Calculated properties

Task: estimate the r2SCAN result for Br6 Cu3 Ho1 (R3, #146).
Answer: theoretical density 4.89 g cm⁻³ and energy above the convex hull of competing phases 48 meV per atom

Task: estimate the r2SCAN result for LiYTl2 (Fm-3m).
Answer: net magnetization 0.00 μB/atom